When InHf3N [Pm-3m] is calculated with r²SCAN, the magnetic moment is 0.00 μB/atom. When TaSi31 [Cm] is calculated with r²SCAN (remark: the magnetic order is undecided), the magnetic moment is 0.03 μB/atom. When Ti3CN2 [Immm] is calculated with r²SCAN, the magnetic moment is 0.00 μB/atom. We ran r²SCAN on MgS2O7 [P212121] and found that its magnetic moment is 0.00 μB/atom. We ran r2SCAN+rVV10 on Ba2GeO4 [Pna21] and found that its magnetic moment is 0.00 μB/atom. When NbCr2O8 [C2/m] is calculated with r2SCAN+rVV10 (remark: the magnetic order is undecided), the magnetic moment is 0.09 μB/atom. When HfGeO4 [I41/amd] is calculated with HSE06, the magnetic moment is 0.00 μB/atom. We ran r²SCAN on CaMg6O17As4 [R-3m] and found that its magnetic moment is 0.00 μB/atom. When VTi2ZrC4 [Cmmm] is calculated with r²SCAN, the magnetic moment is 0.00 μB/atom. When InPdSb [F-43m] is calculated with r²SCAN, the magnetic moment is 0.00 μB/atom. We ran r²SCAN on Bi2MgHfO6 [R3] and found that its magnetic moment is 0.00 μB/atom. When TiMn16Si15O48 [P1] is calculated with PBE0 (remark: the magnetic order is undecided), the magnetic moment is 0.00 μB/atom. We ran r²SCAN on In2Hg3S6 [R3] and found that its magnetic moment is 0.00 μB/atom. When Ca3Cu12PdSn16O48 [Fmm2] is calculated with HSE06 (remark: the magnetic order is undecided), the magnetic moment is 0.10 μB/atom. When Ti3Zn2N [P4132] is calculated with r2SCAN+rVV10, the magnetic moment is 0.36 μB/atom. We ran HSE06 on monoclinic CuNb2O6 [P21/c] and found that its magnetic moment is 0.00 μB/atom.